DFT results

GeSi6Sn (space group R3m) (+3.6% equibiaxial strain in (0001)) was studied in AM05, where its lowest zone-center optical phonon frequency (negative if imaginary) equals 92.19 cm-1.
NaLaTi2O6 (sodium lanthanum titanate) (space group I-42m) ([001] axis strained by -2.25%, remaining dimensions unchanged) was studied in DFT-PBE, where its strain energy equals 6.518 meV per atom and its uniaxial stress (tension positive) equals -8.255 GPa.